First-principles data

[r²SCAN] rhombohedral Mg₄Au₂Zn in R3̄m, no. 166: stiffness coefficient c11 = 119 GPa, stiffness coefficient c12 = 57.2 GPa, stiffness coefficient c13 = 39.6 GPa, stiffness coefficient c33 = 114 GPa, stiffness coefficient c44 = 26.1 GPa, stiffness coefficient c14 = -13.0 GPa
[r2SCAN+rVV10] monoclinic Y₃RuI₃ in P2₁/m, no. 11: stiffness coefficient c44 = 21.4 GPa, stiffness coefficient c55 = 15.7 GPa, stiffness coefficient c66 = 19.0 GPa, stiffness coefficient c15 = -5.8 GPa, stiffness coefficient c25 = -1.9 GPa, stiffness coefficient c35 = -3.9 GPa
[r²SCAN] monoclinic Pr₂MgIrO₆ in P2₁/c, no. 14: stiffness coefficient c44 = 86.0 GPa, stiffness coefficient c55 = 56.5 GPa, stiffness coefficient c66 = 89.5 GPa, stiffness coefficient c15 = -9.5 GPa, stiffness coefficient c25 = -7.1 GPa, stiffness coefficient c35 = 13.2 GPa
[r2SCAN+U] triclinic CrSn(BO₃)₂ in P1̄, no. 2: stiffness coefficient c11 = 365 GPa, stiffness coefficient c12 = 114 GPa, stiffness coefficient c13 = 105 GPa, stiffness coefficient c22 = 260 GPa, stiffness coefficient c23 = 85.8 GPa, stiffness coefficient c33 = 182 GPa
[r²SCAN] monoclinic LaRh₃P₂ in C2/m, no. 12: stiffness coefficient c44 = 73.0 GPa, stiffness coefficient c55 = 76.6 GPa, stiffness coefficient c66 = 92.0 GPa, stiffness coefficient c15 = 17.1 GPa, stiffness coefficient c25 = -12.5 GPa, stiffness coefficient c35 = -19.2 GPa
[r2SCAN+rVV10] monoclinic TaS₃: stiffness coefficient c11 = 61.3 GPa, stiffness coefficient c12 = 21.2 GPa, stiffness coefficient c13 = 22.1 GPa, stiffness coefficient c22 = 212 GPa, stiffness coefficient c23 = 23.9 GPa, stiffness coefficient c33 = 81.8 GPa
[r2SCAN+rVV10] monoclinic Ba₂CaYSe₄ in P2/m, no. 10: stiffness coefficient c44 = 46.2 GPa, stiffness coefficient c55 = 44.8 GPa, stiffness coefficient c66 = 31.7 GPa, stiffness coefficient c15 = -15.9 GPa, stiffness coefficient c25 = 16.5 GPa, stiffness coefficient c35 = -0.4 GPa
[r²SCAN] Ta5RuRh4 in P4/mmm: stiffness coefficient c11 = 370 GPa, stiffness coefficient c12 = 181 GPa, stiffness coefficient c13 = 205 GPa, stiffness coefficient c33 = 400 GPa, stiffness coefficient c44 = 98.0 GPa, stiffness coefficient c66 = 35.7 GPa